First-principles data

* 1T-germanium ditelluride: r2SCAN+D4 modulus of elasticity in shear 9 GPa, Young's modulus of elasticity 24 GPa
* Cu2Ta4O11 in C2/c: r2SCAN+U modulus of elasticity in shear 61 GPa, Young's modulus of elasticity 167 GPa
* huntite-type yttrium gallium borate: r2SCAN+rVV10 modulus of elasticity in shear 70 GPa, Young's modulus of elasticity 187 GPa
* tetragonal Mg₂PtH (magnesium platinum hydride) in I4/mcm: r2SCAN modulus of elasticity in shear 41 GPa, Young's modulus of elasticity 107 GPa
* tetragonal CsSr₂LaNi₈P₈ in P4/nmm: r2SCAN modulus of elasticity in shear 40 GPa, Young's modulus of elasticity 101 GPa
* ZrOsTe in F-43m: r2SCAN modulus of elasticity in shear 73 GPa, Young's modulus of elasticity 191 GPa
* cubic TiMn₃ intermetallic in Fm-3m: r2SCAN modulus of elasticity in shear 59 GPa, Young's modulus of elasticity 142 GPa
* cubic TaZn₂ intermetallic in Fd-3m: r2SCAN+rVV10 modulus of elasticity in shear 111 GPa, Young's modulus of elasticity 275 GPa
* cubic ZnCoCr₄O₈ (zinc cobalt chromium oxide) in F-43m: r2SCAN+U modulus of elasticity in shear 77 GPa, Young's modulus of elasticity 206 GPa
* triclinic Hg₄As₃P₅ in P1: r2SCAN+rVV10 modulus of elasticity in shear 18 GPa, Young's modulus of elasticity 46 GPa
* monoclinic IrBi₂ intermetallic in P2₁/c: r2SCAN modulus of elasticity in shear 56 GPa, Young's modulus of elasticity 141 GPa
* tetragonal Y₂PtIn₈ intermetallic in P4/mmm: r2SCAN modulus of elasticity in shear 30 GPa, Young's modulus of elasticity 79 GPa
* monoclinic K₂Mg₃Te₄ (potassium magnesium telluride) in Pm: r2SCAN+rVV10 modulus of elasticity in shear 10 GPa, Young's modulus of elasticity 25 GPa
* orthorhombic RaBa₂PbTe₄ (radium barium lead telluride) in Cmmm: r2SCAN modulus of elasticity in shear 18 GPa, Young's modulus of elasticity 46 GPa
* tetragonal Hf₂SiAsTe₂ in P-4m2: r2SCAN modulus of elasticity in shear 27 GPa, Young's modulus of elasticity 66 GPa
* CdI2-type hafnium diselenide: r2SCAN+rVV10 modulus of elasticity in shear 25 GPa, Young's modulus of elasticity 61 GPa